Calculated properties

1. RhSb, thin film exposing the (001) face, approximately 10 Å thick, with Ge on the outermost Sb sites: DFT-LDA WF 4.66 eV
2. tetragonal CaAu₂Si₂ [I4/mmm, No. 139], (100) surface, 8.6 Å thick film: TM WF 4.16 eV
3. tetragonal ScGeSe [P4/nmm, No. 129], (100) surface, 11.0 Å thick film: N12 WF 4.07 eV
4. tetragonal Nb₃Si₂ [P4/mbm, No. 127], (100) surface, 16.8 Å thick film: HSE06 hybrid DFT WF 4.25 eV
5. ZrAg5 [P4/mmm], (110) surface, 4.1 Å film: r2SCAN meta-GGA WF 3.99 eV
6. La2Ta2O5Se2 [I4/mmm], (101) surface, 12.0 Å film: r2SCAN meta-GGA WF 2.19 eV
7. BaSrMgPd [R3m], (11-20) surface, 9.1 Å film: r2SCAN meta-GGA WF 2.73 eV
8. tetragonal Au₃SnSb₂ [I4/mmm, No. 139], (100) surface, 8.0 Å thick film: GGA-PBEsol WF 4.59 eV
9. rhombohedral La₂Pd₆P [R-3m, No. 166], (0001) surface, 11.3 Å thick film: optB88-vdW WF 4.41 eV
10. Ga-III, (110) surface, 9.9 Å thick film: r2SCAN meta-GGA WF 4.45 eV [observed: Ga (Cmce): work function 4.2 eV (metallic)]
11. Cu₂Sn₃, thin film exposing the (0001) face, approximately 13 Å thick: r2SCAN meta-GGA WF 4.33 eV
12. Mg2Y2Cu [Ibam], (110) surface, 11.5 Å film: HSE12 WF 3.37 eV
13. LaScNi2Ga2 [P-3m1], (11-20) surface, 8.5 Å film: r2SCAN meta-GGA WF 3.67 eV
14. cubic Sc₆Sn₂O [Fm-3m, No. 225], (111) surface, 20.5 Å thick film: MS-PBEl WF 3.76 eV
15. Fe2CoPdNi2, (100) film, about 11 Å thick (on the ordered crystal's own axes), with Ir for the outermost Ni: GGA-PBEsol WF 4.84 eV
16. TiRu2Si [Fm-3m], (110) surface, 14.7 Å film: r2SCAN meta-GGA WF 4.33 eV
17. orthorhombic Y₃Pd [Pnma, No. 62], (100) surface, 7.0 Å thick film: GGA-PBEsol WF 3.06 eV
18. HfTeSe₄, Hf-site Y in a sheet, with 16.7% yttrium: HSE06 hybrid DFT (remark: doubtful) WF 6.16 eV
19. orthorhombic Ru₂CuAl₃ [Pmma, No. 51], (100) surface, 10.4 Å thick film: MS1 WF 4.78 eV
20. Cs₂TlMnCl₆, thin film exposing the (110) face, thickness ≈ 8 Å, indices referred to the ordered cell, I substituted for the outermost Cl: GGA-PBEsol WF 5.23 eV
21. rhombohedral Y₄Ir₂Pd [R-3m, No. 166], (0001) surface, 15.6 Å thick film: vdW-DF-C09 WF 1.89 eV
22. orthorhombic La₂Rh₂Pd [Immm, No. 71], (100) surface, 9.1 Å thick film: r2SCAN meta-GGA WF 2.96 eV
23. orthorhombic AuCu₄ [Immm, No. 71], (010) surface, 3.5 Å thick film: BEEF-vdW (remark: doubtful) WF 4.69 eV
24. BaPtAl2 [R3m], (11-20) surface, 10.9 Å film: GGA-PBEsol WF 3.23 eV